Formula & System & Functional & Remark & Energy of mixing from Sn2SSe and Ge2SSe as such sheets [meV/atom] \\
\hline
SnGe5S3Se3 & ultrathin sheet & hybrid DFT (HSE06) & doubtful: it includes the strain energy of another functional's geometry & -5.045 \\